First-principles data

* η-AuSn4 [Ccce], -0.5% biaxial strain in the (001) plane: r²SCAN distance from Sn to its farthest first-shell neighbor 3.060 Å, perpendicular strain ε⊥ along the (001) normal 0.377 %
* Ru5Ir [R32], uniaxial [11-20] strain of -3%: r²SCAN unit cell dimension a 4.699 Å, unit-cell parameter c 12.93 Å, crystal density 14.35 g/cm^3, mean distance to the closest neighbouring atom 2.645 Å, shortest Ru nearest-neighbour distance 2.642 Å, distance from Ru to its farthest first-shell neighbor 2.744 Å
* Ge3N4 [P31c], -1.6% biaxial strain in the (0001) plane: PBE electron band mass 0.25 m₀
* LaSnAlTiO6 [F-43m]: PBEsol atomic volume 11.3 Å3/atom
* GeSi7 [Amm2], +0.5% uniaxial strain along [001]: GFN1-xTB (tight binding) softest optical mode frequency at q = 0 (negative if unstable) 77.08 1/cm
* WMo3SSe7, sheet, -1% biaxial strain in its plane: GFN1-xTB (tight binding) electron band mass 0.63 m₀
* AgAuCuBi [P3m1]: RPBE (remark: doubtful: it includes the strain energy of another functional's geometry) formation energy per atom 0.27 eV atom⁻¹
* NaLiBi2O6 [R3], constrained to the NaLiNb2O6 lattice: PBEsol calculated Eg 0.99 eV
* CsBiF6 (cesium hexafluorobismuthate) [R-3], sheared by +5.4% between the [1-100] and [0001] axes: PBE (remark: doubtful: the cell may not be fully relaxed) mean distance to the closest neighbouring atom 2.182 Å
* K2TaBiO6 [Amm2]: revTPSS D(E) averaged from about 0.2 eV below to about 0.2 eV above EF 0.224 states/eV per atom
* PtPd2NiGe4 [Pm], -0.5% isotropic strain within the (001) plane: PBE atomic volume 15.9 Å3/atom
* YScInN3 [P3m1]: MACE-MPA-0 (machine-learned potential) atomic volume 13.1 Å3/atom